| Crystal | System | Functional | Remark | ν$_{anh}$ (Morse estimate) [cm^-1] |
|---|---|---|---|---|
| α-cristobalite SiO$_{2}$(101) with a single-silanol density of 4.9 nm⁻² | band of the O-H stretch of hydrogen-bonded OH bonded to Si (the lower in wavenumber of 2 such; one mode per cell) at the reacting site after the step O-H* + Hf(OiPr)4 → O-Hf(OiPr)3* + iPrOH, in-plane cell area of 1.6 nm² | r2SCAN+rVV10 | such values missed their lab check in r2SCAN+rVV10; the product may have lower forms; rough for a hydrogen-bonded group | 2949 |
| cubic (zinc-blende) ZnS(110) with H$_{2}$S adsorbed two-thirds molecularly and one-third dissociatively as SH and H, at one molecule per surface Zn site | band of the S-H stretch of hydrogen-bonded SH2 bonded to Zn (the higher in wavenumber of 2 such; one mode per cell) at the reacting site after the step S-H* + SiMe3(NMe2) → S-SiMe3* + HNMe2, in-plane cell area of 1.2 nm² | r2SCAN+rVV10 | the product may have lower forms; rough for a hydrogen-bonded group | 1856 |
| (0001) face of beta-Si$_{3}$N$_{4}$ carrying 6.0 NH$_{2}$ sites and 6.0 NH sites per nm² | band of the N-H stretch of hydrogen-bonded NH bonded to two Si (one mode per cell) at the reacting site after the step N-H* + SiPh(OMe)3 → N-SiPh(OMe)2* + MeOH, in-plane cell area of 1.5 nm² | r2SCAN+rVV10 | such values missed their lab check in r2SCAN+rVV10; the product may have lower forms; rough for a hydrogen-bonded group | 3041 |
| hexagonal La$_{2}$O$_{3}$(0001) hydroxylated to 10.0 OH groups per nm² | band of the O-H stretch of weakly hydrogen-bonded OH bonded to three La (the lower in wavenumber of 2 such; one mode per cell) at the reacting site after the step O-H* + HfCl4 → O-HfCl3* + HCl, in-plane cell area of 1.2 nm² | r2SCAN+rVV10 | such values missed their lab check in r2SCAN+rVV10; one of several forms of this termination; the product may have lower forms; rough for a hydrogen-bonded group | 3480 |